Simulation summary

According to r2SCAN+rVV10, AgGeSb2 [R-3m] has a calculated VBM–CBM gap of 0.00 eV. According to r²SCAN, the (10-12) surface of Co2Rh [P63/mmc] has a surface energy σ of 2.45 J/m^2.